Task: estimate the RPBE//r²SCAN+rVV10 result for the etch step (*Si)(*SiH)2SiBr + HF(g) → (*Si)(*SiH)SiBrF + *SiH2 (HF breaking the Si-Si chain bond) on Si(110) with a monolayer of H (one on each outermost Si atom) (periodic slab with a lateral area of 1.25 nm²) (remark: r2SCAN+rVV10 missed its lab check on barriers).
Answer: activation barrier (from the adsorbed state) 2.41 eV, transition-state energy (relative to the separated reactants) 2.33 eV and reverse barrier 1.46 eV

Task: estimate the ωB97M-V//r²SCAN+rVV10 with a CCSD(T) cluster correction result for the etch step (*O)Si(CH3)3 + HF(g) → (*O)SiF(CH3)2 + CH4(g) (HF replacing CH3) on trimethylsilylated α-cristobalite SiO<sub>2</sub>(101) with 2.4 OSiMe3 and 2.4 OH per nm² (lateral cell area of 1.63 nm²) (remark: r2SCAN+rVV10 missed its lab check on barriers).
Answer: activation barrier (from the adsorbed state) 1.86 eV, transition-state energy (relative to the separated reactants) 1.51 eV and reverse barrier (from the adsorbed products) 3.43 eV

Task: estimate the r²SCAN+rVV10 result for the reaction Zr(NMe2)4 → ZrC8H24N4* (in which the surface's N-Si bond parts; Zr(NMe2)4 = tetrakis(dimethylamido)zirconium) on a-Si<sub>3</sub>N<sub>4</sub> slab terminated by NH<sub>2</sub> (4.3 nm⁻²) and NH (4.3 nm⁻²) (lateral cell area: 1.16 nm²) (remark: this method missed its lab check on barriers; its edge-sharing tetrahedra may be unusually reactive; one patch of a glass that a learned potential made; the slab has a lower form).
Answer: activation barrier (from the adsorbed state) 1.28 eV and transition-state energy (relative to the separated reactants) 0.07 eV